First-principles data

Janus SnSSe [P3m1], sheet, 1 layer by PBE+D3(BJ) => formation energy -0.3 eV per atom
Mg2AsI [R3m], (11-20) surface, 6.7 Å film by DFT (PBE) => mean distance to the nearest neighbour 2.601 Å, distance between the film's outermost nuclei 4.952 Å, shortest distance between two atoms 2.478 Å
Rh3Co4Ru5 [C2] by DFT (PBEsol) (remark: doubtful) => magnetic moment 0.3 μB per atom
ferroelectric orthorhombic ZrO2, neutral O monovacancy (VO) (4-fold site), 24-atom cell, O-rich by DFT (PBE) (remark: doubtful: it includes the strain energy of another functional's geometry) => formation energy 5.7 eV
SnSi9 [Cm], neutral Sn-on-Si antisite (site 6 of 9), 30-atom cell by DFT (r2SCAN) => mean outward shift of the defect site's first shell of neighbours 0.169 Å, largest shift of a host atom 0.173 Å
Al2SeS [R3m], ultrathin sheet, 3 layers by DFT (LDA) => cleavage energy 0.1 J/m²
InSb-IV [Cmcm], neutral In monovacancy (VIn) (site 1 of 2), 24-atom cell by DFT (PBEsol) => density of states within about 0.4 eV of the Fermi level 0.408 states/eV per atom
TiNb2TaC4 [P2/m], neutral Ti monovacancy (VTi), 32-atom cell by optB86b-vdW => density of states within about 0.4 eV of the Fermi level 0.295 states/eV per atom
MnPS3 [C2/m], neutral S monovacancy (VS) (site 1 of 2), 30-atom cell by rev-vdW-DF2 => largest shift of a host atom 0.305 Å
MgCu2 [Fd-3m], substitutional Pt impurity at the Cu site (PtCu), 1 in 16 by PET-OMat-S (machine-learned potential) => substitution energy -1.2 eV
MgZnGe2O6 [R3], substitutional Ga impurity at the Ge site (GaGe) (site 2 of 2), 12.5% Ga by DFT (PBE) => lattice constant a 5.040 Å, lattice constant c 13.98 Å, mean distance from the doped site to its 6 nearest neighbours 2.006 Å, change in volume per atom 0.330 %
(010) GeSiO4 surface [P2_1/c], 6.6 Å film by DFT (PBE) => electron affinity 5.6 eV